DFT results

| Formula | Symmetry | Theory | Result |
|---|---|---|---|
| C12H19N3O4 | Pc, No. 7 | r2SCAN+rVV10 | occupation n_2p per C atom 2.8; band center ε_2p − E_VBM of occupied C states -5.36 eV; occupation n_1s per H atom 0.6; band center ε_1s − E_VBM of occupied H states -6.04 eV; occupation n_2p per O atom 4.6; band center ε_2p − E_VBM of occupied O states -3.71 eV |
| Sc2AsSe | Pmmn | r²SCAN | electric field gradient Vzz at As 2.36 ×10²¹ V/m²; As-site field-gradient asymmetry parameter 0.11; modulus of the arsenic nuclear quadrupole coupling e²Qq/h 17.8 MHz; highest-frequency As NQR line 8.89 MHz; electric field gradient Vzz at Se -1.06 ×10²¹ V/m²; Se-site field-gradient asymmetry parameter 0.14 |